First-principles data

compound; case; functional; nearest-neighbour distance d_NN of S (neighbour: O), charge +3 [angstrom]; displacement of S from the lattice site in charge state +3 [angstrom]
trigonal YOF; S substitutional on F; r²SCAN; 1.61; 0.36